Calculated properties

MACE-MPA-0 (machine-learned potential) run on tungsten titanium silicide (WTiSi₂) (space group No. 44) finished: wavenumber of the lowest-lying optical phonon at the Brillouin zone centre (negative if imaginary) = -129.9 1/cm
LAK run on scandium aluminum indium nitride (Sc₄AlInN₆) (space group No. 65), neutral nitrogen vacancy (site 1 of 4), cell size N_atoms = 24 (remark: doubtful) finished: cell spin magnetic moment = 0.185 Bohr magnetons, largest local spin magnetic moment μ_spin = 0.029 Bohr magnetons
AM05 run on Ge1 Si2 (space group No. 12) finished: calculated direct gap Eg,dir = 0.518 eV
LDA run on Ge3Si5 (space group Cm) finished: lattice parameter a = 14.40 Å, cell parameter along the b axis = 3.866 Å, lattice parameter c = 6.683 Å